First-principles data

formula	case	theory	remark	result
bare W(110) surface	reaction Hf(OtBu)4 → C16H35HfO4* + H* (by C-H scission; Hf(OtBu)4 = tetrakis(tert-butoxo)hafnium) at a full inhibitor layer of butanethiol (bound by BuSH → C4H9S* + ½ H2; 6.1 per nm²), less one molecule per cell,, 1.48 nm² surface unit cell, gas-phase pressure of 10 Pa	transition-state theory on optB88-vdW//r2SCAN+rVV10	not checked against measurements; assumes that the H is carried off; the reference layer relaxed to a lower form; with estimated vibrations	log10 of the net rate per site in s⁻¹ at 150 °C, ignoring competing reactions -25.5; log10 of the net rate per site in s⁻¹ at 250 °C, ignoring competing reactions -22.1; log10 of the net rate per site in s⁻¹ at 350 °C, ignoring competing reactions -19.7
bare TiN(100)	reaction [C6H13S]* + Mo(CO)6 → [C6H13S]Mo(CO)5* + CO at a full inhibitor layer of hexanethiol (bound by HexSH → C6H13S* + ½ H2; 5.6 per nm²), 1.78 nm² cell, gas at 10 Pa	transition-state theory on optB88-vdW//r2SCAN+rVV10	not checked against measurements; from a constrained structure, not a true saddle; its electronic state is in doubt; the final products' energy is unknown; with estimated vibrations	log10 of the net rate per site in s⁻¹ at 150 °C, ignoring competing reactions -68.9; log10 of the net rate per site in s⁻¹ at 250 °C, ignoring competing reactions -56.1; log10 of the net rate per site in s⁻¹ at 350 °C, ignoring competing reactions -47.4
amorphous HfO2 with 6.7 OH per nm²	reaction [C4H9S]* + ZrCl4 → Cl* + [C4H9S]ZrCl3 at a full inhibitor layer of butanethiol (bound by BuSH + OH* → C4H9S* + H2O; 3.3 per nm²), 1.19 nm² cell, gas at 10 Pa	transition-state theory on HSE06-D3(BJ)//r2SCAN+rVV10	not checked against measurements; in the adsorbed product the ligand only bridges to the surface; no saddle was found; one patch of a glass that a learned potential made; the products lie above the transition state; with estimated vibrations	log10 of the net rate per site in s⁻¹ at 150 °C, ignoring competing reactions -3.6; log10 of the net rate per site in s⁻¹ at 250 °C, ignoring competing reactions 1.2; log10 of the net rate per site in s⁻¹ at 350 °C, ignoring competing reactions 3.3
bare Cu(100) surface	reaction Hf(NMe2)4 → C8H23HfN4* + H* (by C-H scission; Hf(NMe2)4 = tetrakis(dimethylamido)hafnium) at a full inhibitor layer of butanethiol (bound by BuSH → C4H9S* + ½ H2; 5.9 per nm²), less one molecule per cell,, 1.01 nm² surface unit cell, gas-phase pressure of 10 Pa	transition-state theory on rev-vdW-DF2//r2SCAN+rVV10	not checked against measurements; a higher saddle may lie on the way; a product has no bond to the surface, and might desorb; the reference layer relaxed to a lower form; with estimated vibrations	log10 of the net rate per site in s⁻¹ at 150 °C, ignoring competing reactions -33.7; log10 of the net rate per site in s⁻¹ at 250 °C, ignoring competing reactions -28.3; log10 of the net rate per site in s⁻¹ at 350 °C, ignoring competing reactions -24.6
bare Ru(0001) surface	reaction C8H20NSi* + H2O → SiMe2(nBu)(NMe2) + OH* at a full inhibitor layer of butyl(dimethylamino)dimethylsilane (bound by SiMe2(nBu)(NMe2) → SiC8H20N* + ½ H2; 1.9 per nm²), 1.57 nm² surface unit cell, gas-phase pressure of 10 Pa	transition-state theory on optB88-vdW//r2SCAN+rVV10	r2SCAN+rVV10 missed its lab check on layers' densities and losses; the loss may only thin the layer	log10 of the net rate per site in s⁻¹ at 150 °C, ignoring competing reactions -4.2; log10 of the net rate per site in s⁻¹ at 250 °C, ignoring competing reactions -3.1; log10 of the net rate per site in s⁻¹ at 350 °C, ignoring competing reactions -2.3; log10 of the net rate per site in s⁻¹ at 450 °C, ignoring competing reactions -1.7
a-SiO2 slab with 4.1 surface OH per nm²	reaction O-[C3H9Si]* + TiI4 → O-TiI3* + [C3H9Si]I at a full inhibitor layer of (dimethylamino)trimethylsilane (bound by SiMe3(NMe2) + H* → SiC3H9* + C2H7N; 2.8 per nm²), less one molecule per cell,, 1.45 nm² surface unit cell, gas-phase pressure of 10 Pa	transition-state theory on r2SCAN+rVV10	not checked against measurements; one patch of a glass that a learned potential made; the slab has a lower form; with estimated vibrations	log10 of the net rate per site in s⁻¹ at 250 °C, ignoring competing reactions -16.6; log10 of the net rate per site in s⁻¹ at 400 °C, ignoring competing reactions -13.1; log10 of the net rate per site in s⁻¹ at 550 °C, ignoring competing reactions -10.8